Simulation summary

amorphous SiO2 surface bearing 4.1 OH groups per nm², reaction O-SiCl3* + H2O → O-SiCl2(OH)* + HCl (co-reactant's ligand exchange; following O-H* + SiCl4 → O-SiCl3* + HCl; the grafted Si is bonded to one O of the surface), A = 1.45 nm² per surface cell | rev-vdW-DF2//r²SCAN+rVV10 (remark: r2SCAN+rVV10 missed its lab check on barriers; a higher saddle may lie on the way; one patch of a glass that a learned potential made) | activation barrier (from the adsorbed state) 0.80 eV | transition-state energy (relative to the separated reactants) 0.29 eV | reverse barrier (from the adsorbed products) 0.67 eV
otherwise H-covered Si(001)-2×1, reaction GeH3* → GeH* + H2(g) (elimination from an adsorbed fragment; the group's H leaves with one of its own H atoms) at the two atoms of one dimer (Si-GeH3 and Si-H), 2.36 nm² cell | ωB97M-V//r²SCAN+rVV10 with a CCSD(T) cluster correction (remark: not checked against measurements; a higher saddle may lie on the way; the surface rearranged as it relaxed) | activation barrier 1.89 eV | reverse barrier (from the adsorbed products) 0.48 eV